* calcium carbonate-IIIb (#2), (100) slab, slab thickness = 8.7 Å: HISS (remark: doubtful: it includes the strain energy of another functional's geometry) surface formation energy 0.42 J/m^2 [experiment: CaCO3 (R-3c): surface energy 0.23 J/m² (experimental)]
* Al₅Ni₄Ta (#123), (110) slab, slab thickness = 4.0 Å: HSE (remark: doubtful: it includes the strain energy of another functional's geometry) surface formation energy 1.87 J/m^2
* Sn₆AuCo (#148), (11-20) slab, slab thickness = 12.6 Å: r²SCAN surface formation energy 0.62 J/m^2
* Pt₃Co (#166), (11-20) slab, slab thickness = 5.4 Å: GGA-PBEsol surface formation energy 2.39 J/m^2
* Cu₃Zr (#194), (10-10) slab, slab thickness = 9.7 Å: optB88-vdW (remark: doubtful: it includes the strain energy of another functional's geometry) surface formation energy 1.82 J/m^2
* CoIrTa₄ (#124), (101) slab, slab thickness = 7.8 Å: LDA (remark: doubtful: it includes the strain energy of another functional's geometry) surface formation energy 3.27 J/m^2
* Pb₃SeTe₂ (#15), (010) slab, slab thickness = 20.2 Å: r2SCAN+rVV10 (remark: doubtful: it includes the strain energy of another functional's geometry) surface formation energy 0.50 J/m^2
* Nb3Au (P4/mmm), (110) surface, 11.9 Å film: PET-OMAD-S (machine-learned potential) surface formation energy 1.99 J/m^2
* Sn₃InLa₃ (#12), (001) slab, slab thickness = 14.7 Å: HSE (remark: doubtful: it includes the strain energy of another functional's geometry) surface formation energy 0.78 J/m^2
* ZnHgSSe (#17), (110) slab, slab thickness = 4.1 Å: PET-MAD-S 1.6 (machine-learned potential) surface formation energy 0.25 J/m^2
* Ag₂SiSe₃ (#14), (010) slab, slab thickness = 3.4 Å: HSE surface formation energy 0.20 J/m^2
* FeV₂ (#164), (11-20) slab, slab thickness = 8.1 Å: HSE (remark: doubtful: it includes the strain energy of another functional's geometry) surface formation energy 3.32 J/m^2
* Zn₆Y₂Ge₃ (#189), (10-10) slab, slab thickness = 6.5 Å: GGA-PBEsol surface formation energy 1.14 J/m^2
* K2NiF4-type dibarium stannate, (100) slab, slab thickness = 10.4 Å: MS1 (remark: doubtful: it includes the strain energy of another functional's geometry) surface formation energy 0.87 J/m^2
* Zn₃Cd₂Se₅ (#160), (11-20) slab, slab thickness = 8.2 Å: SOGGA (remark: doubtful: it includes the strain energy of another functional's geometry) surface formation energy 0.33 J/m^2
* ZrSi2-type hafnium digermanide, (100) slab, slab thickness = 7.6 Å: HSE (remark: doubtful: it includes the strain energy of another functional's geometry) surface formation energy 1.73 J/m^2
* RuAl8 (I4/mmm), (100) surface, 12.6 Å film: HSE12s (remark: doubtful: it includes the strain energy of another functional's geometry) surface formation energy 1.04 J/m^2
* Zn₂HgMg₂Se₅ (#160), (11-20) slab, slab thickness = 6.2 Å: r2SCAN+SOC (remark: doubtful: it includes the strain energy of another functional's geometry) surface formation energy 0.42 J/m^2
* AlCuW (#151), (0001) slab, slab thickness = 10.6 Å: HISS (remark: doubtful: it includes the strain energy of another functional's geometry) surface formation energy 1.91 J/m^2
* Ga₂MoTi₃ (#65), (100) slab, slab thickness = 8.5 Å: PET-OMAD-S (machine-learned potential) surface formation energy 2.01 J/m^2
* Ni₂Co₃Ru₂ (#160), (11-20) slab, slab thickness = 6.4 Å: GGA-PBEsol surface formation energy 2.77 J/m^2
* Al₂Ag₄La (#139), (100) slab, slab thickness = 7.0 Å: HSE (remark: doubtful: it includes the strain energy of another functional's geometry) surface formation energy 1.01 J/m^2
* ZrAu3 (Pmmn), (100) surface, 9.6 Å film: mBEEF (remark: doubtful: it includes the strain energy of another functional's geometry) surface formation energy 1.26 J/m^2
* Ge₃SSeTe (#8), (010) slab, slab thickness = 5.9 Å: PET-OMat-S (machine-learned potential) surface formation energy 0.33 J/m^2
* Ti2Pd2AlSb (I-42d), (110) surface, 8.5 Å film: MACE-MPA-0 (machine-learned potential) surface formation energy 1.23 J/m^2
* vanadium(IV) oxide (VO₂) (#2), (010) slab, slab thickness = 15.0 Å: MACE-MPA-0 (machine-learned potential) surface formation energy 0.55 J/m^2
* Ga₂Cu₂ScMg (#164), (11-20) slab, slab thickness = 10.6 Å: LDA (remark: doubtful: it includes the strain energy of another functional's geometry) surface formation energy 1.56 J/m^2
* Al₂In₃PAs₄ (#44), (100) slab, slab thickness = 4.1 Å: OFR2 (remark: doubtful: it includes the strain energy of another functional's geometry) surface formation energy 0.58 J/m^2
* RhNi3Si2 (Pmc21), (110) surface, 9.6 Å film: LDA (remark: doubtful: it includes the strain energy of another functional's geometry) surface formation energy 2.83 J/m^2
* La₂Mg₅Ca (#139), (100) slab, slab thickness = 12.4 Å: PET-OMAD-S (machine-learned potential) surface formation energy 0.65 J/m^2
* Sr2CdSb2 (Cmc21), (100) surface, 9.5 Å film: r²SCAN surface formation energy 0.76 J/m^2
* BaMnP2Se8 (P-3), (10-10) surface, 10.5 Å film: GGA-PBEsol surface formation energy 0.13 J/m^2